Crystal, Symmetry, Theory, Result
B₂Ba₃O₁₂Ti₃, No. 189, GW (G0W0@r2SCAN), calculated band gap 4.1 eV
Ba₂CsH₁₁Ni₂, No. 139, DFT (r2SCAN), energy spacing of the two uppermost valence bands 1.99 eV
ScHf3Zr2N6, C2/m, DFT (r2SCAN), "perceptual lightness L* 95; CIELAB a* -4; CIELAB b* (+ yellow, − blue) 14; C* value in CIELAB color space 15"
CoNi₃Sc₂, No. 166, DFT (r2SCAN), reflectance at 450 nm 55 %; reflectance at 550 nm 64 %; reflectance at 633 nm 65 %; reflectance at 650 nm 65 %
Cs4CmO4, C2/m, r2SCAN+rVV10, energy above the hull (EAH) 0.0 meV atom⁻¹; cohesive energy of the solid 3.98 eV atom⁻¹; ρ 6.52 g/cm3; total magnetic moment 0.00 μB per formula unit; formation energy per atom including spin-orbit coupling -1.933 eV atom⁻¹
AlBa₂GaPd₆, No. 166, DFT (r2SCAN), number of 4p electrons per gallium atom in filled states 2.3; barycentre of the filled part of the Ga 4p band referenced to the Fermi energy -2.46 eV; number of 3p electrons per aluminum atom in filled states 2.1; barycentre of the filled part of the Al 3p band referenced to the Fermi energy -2.95 eV
Ba3CuPtO6, C2/c, r2SCAN+U, formation energy from the elements -2.1 eV atom⁻¹
Li2CoP2O7, C2/c, r2SCAN+U, abs(CQ) for Co 168 MHz; Co NQR frequency ν_NQR (highest line) 36.0 MHz; electric field gradient (EFG) Vzz at phosphorus nuclei 6.00 ×10²¹ V/m²; P-site field-gradient asymmetry parameter 0.49
Cu₂SiZr, No. 63, DFT (r2SCAN), C11 265 GPa; C12 75.0 GPa; C13 144 GPa; C22 319 GPa; C23 83.6 GPa; C33 209 GPa
Ge₃KO₉Ta, No. 188, DFT (r2SCAN), number of 5d electrons per tantalum atom in filled states 2.3; barycentre of the filled part of the Ta 5d band referenced to the valence band edge Ev -3.48 eV; number of 2p electrons per oxygen atom in filled states 5.0; barycentre of the filled part of the O 2p band referenced to the valence band edge Ev -2.16 eV
Cl₆ErNaPb, No. 163, r2SCAN+rVV10, electron effective mass in the ab plane 1.7 m0; electron effective mass along the c axis 0.92 m0
Cs₃KTe₄, No. 71, r2SCAN+rVV10, "me* (DOS) 1.6 m0; Nc at 300 K 5e+19 cm^-3; energy separation to the next conduction band 0.23 eV; hole effective mass 2.2 m0; m*_DOS,h 2.4 m0; hole effective density of states (Nv) at 300 K 9.1e+19 cm^-3"